Computed values

With DFT-PBE, we obtain for LiAlSn2As4 [I-4] (at 3 GPa) (remark: doubtful) an electron effective mass m* of 0.09 m₀.